Compound, System, Functional, Remark, Result
the gas-phase reaction SnH3Et → SnH2 + C2H6, -, CCSD(T)//PBE0-D3(BJ), not checked against measurements, activation enthalpy at 298 K (one step) 213.7 kJ/mol
a-InGaZnO4 (cooling rate 3 K/ps), "O atom (bonded to 1 In, 1 Ga and 2 Zn at 2.00 to 2.36 Å), defect-free, melt-quenched sample 3", DFT (r2SCAN), such values missed their lab check; a learned potential made the glass, quadrupole coupling C_Q of ¹⁷O 2.36 MHz; field-gradient asymmetry η 0.46
interstitial O in amorphous In-Ga-Zn oxide (In:Ga:Zn = 1:4:1), "at a site where it rests at charge 0 as a peroxide ion, with O bonded to Ga at 1.91 Å, Zn at 1.94 Å, and O bonded to Ga at 1.86 Å, In at 2.26 Å", HSE06 (relaxed in HSE06), "a learned potential made the glass; not checked against measurements, and a related check on crystals missed; one site in one model; includes a lasting rearrangement of the glass", effective correlation energy U -1.02 eV
extra O atom at an interstitial site near the amorphous Al2O3/amorphous InGaZnO4 interface, "0.8 Å into the amorphous InGaZnO4 from interface 1, bonded to 1 O at charge +2, bonded to 1 Al + 1 Ga + 1 Zn at charge -2, Fermi level at the VBM of amorphous InGaZnO4, against O2 molecules", hybrid DFT (HSE06), one site in one model; includes a wider rearrangement of the stack; the defect moves or rebonds away from this site; not converged with the cell's size; not checked against measurements, formation energy (charge -1) 2.94 eV; formation energy (charge -2) 3.64 eV
a-Ga2O3, "Ga atom (bonded to 5 O; 3.38 Å from the defect) at an O vacancy holding two H (charge 0; as two H on metals; the missing O was bonded to 3 Ga; nearest metals Ga at 1.8 Å, Ga at 1.8 Å, Ga at 2.5 Å, Ga at 3.1 Å and Ga at 3.5 Å)", DFT (r2SCAN), such values missed their lab check; a learned potential made the glass, quadrupole coupling C_Q of ⁷¹Ga -15.3 MHz; field-gradient asymmetry η 0.48
CHC adsorbed on Rh(111) already carrying 6.0 O adatoms per square nanometre, 1.01 nm² of surface per periodic cell, rev-vdW-DF2, -, shortest bond from adsorbate C to surface Rh 1.95 Å; C-C bond length within the adsorbate 1.37 Å; C-H bond length within the adsorbate 1.09 Å
Si27C18O45H54 supercell representing low-k OSG (SiCOH) with 2 terminal methyls per 3 Si, "reaction Si-CH3 + H2S → Si-SH + CH4 of one molecule with one Si-CH3 bond, one representative site, d(Si–C) = 1.85 Å, attacked Si bound to 3 O + 1 C, leaving C to 3 H + 1 Si, ∠Si–C–X = 108°, 112°, 113°", transition-state theory on r2SCAN+rVV10, not checked against measurements; the glass is a bond-switching model; may be several orders of magnitude too high; no tunnelling or back reaction, "log10 of the rate constant in s⁻¹ (once the molecule is beside the bond, 25 °C) -32.1; log10 of the rate per bond in s⁻¹ (in equilibrium with the gas at 1 bar, 25 °C) -35.2"
"m-HfO2(001), clean surface", "etch step *OH + *OH → *O + H2O(g) (H2O forming from OH and a neighbouring OH; once the site has reacted with 2 HBr), simulation cell with a 1.06 nm² cross-section parallel to the surface", RPBE//r2SCAN+rVV10, "not checked against measurements; the initial surface may have a lower form; the product is barely a minimum; the surface is metastable, as it has a lower form", "reaction energy (to the adsorbed products, before desorption) 1.20 eV"